crystal & symmetry & system & method & remark & result \\
\hline
(11-20)-oriented C2N2Nb3Zr surface & P3m1, No. 156 & 4.6 Å thick & r²SCAN & - & work function 3.73 eV \\
Mg4CdSe5 & R3m & (11-20) surface, 8.5 Å film & LAK & - & ionization potential 6.42 eV \\
(11-20)-oriented Al3As5GaIn surface & R3m, No. 160 & 4.1 Å thick & PW91 & - & electron affinity 3.51 eV \\
Hf2MgO5 & Cmcm, No. 63 & - & MACE-MPA-0 (machine-learned potential) & - & lowest optical phonon at the zone centre (negative if imaginary) 61.41 cm⁻¹ \\
Cl2Cu2P2W & Fmm2, No. 42 & nanosheet, 3-layer stack & r2SCAN+D3(BJ) & doubtful & work function 3.80 eV \\
(11-20)-oriented wurtzite GeSi surface & - & 5.9-Å-thick slab passivated with hydrogen & GGA-PBEsol & - & electron affinity 2.98 eV \\
GePtZr & F-43m, No. 216 & - & GGA-PBEsol & - & lattice constant a 6.133 Å \\
BiCu4S8Sb3 & Pm, No. 6 & - & r²SCAN & - & energy of mixing from CuBiS2 and CuSbS2 in the Pnma structure 1.288 meV/atom \\
Ba2ZrTiO6 & Fm-3m & - & r²SCAN & - & volume 13.7 Å³ per atom \\
rock-salt TiC & Fm-3m & (110) surface, 15.3 Å film & vdW-DF & - & density of states within about 0.2 eV of the Fermi level 0.323 states/eV per atom \\
GeSi4W3Zr & Cm, No. 8 & - & GGA-PBE & - & density of states within about 0.4 eV of the Fermi level 0.239 states/eV per atom \\
SeTe4Zn5 & R3m, No. 160 & mercury atom occupying a zinc lattice site (site 1 of 5), 1/20 substitution & MACE-MPA-0+D3(BJ) (machine-learned potential) & - & substitution energy 0.76 eV \\
CrI3 (chromic iodide) & P3112, No. 151 & nanosheet, number of layers: 1 & LDA & - & electron affinity 4.77 eV \\
SnPtS2Se2 & Pm & - & r2SCAN+rVV10 & - & mean spacing of the layers 5.688 Å \\
(110)-oriented B2 CoFe surface & - & 4.0 Å thick & GGA-PBE & doubtful & density of states at the Fermi level 0.742 states/eV per atom \\
CTiW & P3m1, No. 156 & neutral titanium monovacancy, 27 atoms/cell & GGA-PBE & - & density of states within about 0.4 eV of the Fermi level 0.528 states/eV per atom \\
Hg2AsI & R3m & (11-20) surface, 6.7 Å film & LDA & - & mean distance to the nearest neighbour 2.578 Å; distance between the film's outermost nuclei 5.026 Å; shortest distance between two atoms 2.488 Å \\
CGeSiSn & R3m, No. 160 & - & GGA-PBE & - & density of states within about 0.2 eV of the Fermi level 0.044 states/eV per atom \\
Zn3Al5 & P2/m & Mg substituting for Zn (next to 9 Al and 3 Zn), 16.7% Mg & r²SCAN & - & lattice constant a 4.892 Å; lattice constant b 2.804 Å; lattice constant c 9.241 Å; mean distance from the doped site to its 12 nearest neighbours 2.843 Å; change in volume per atom 2.604 % \\
GeBi2Te4 & R-3m & sheet, 2 layers & rev-vdW-DF2 & - & electron affinity 4.39 eV \\
TaWN2 & Pmn21 & (100) surface, 9.2 Å film & GGA-PBE & - & density of states within about 0.2 eV of the Fermi level 0.399 states/eV per atom \\
NbOI2 & C2 & sheet, 1 layer & HSE06@PBE & - & computed smallest direct gap 1.920 eV \\
CuHfTiSb3 & Pmm2 & neutral Cu interstitial, 24-atom cell & LDA & - & density of states within about 0.4 eV of the Fermi level 0.591 states/eV per atom \\
Ca3La3CdPb & R-3m & - & r²SCAN & - & bulk modulus 31 GPa \\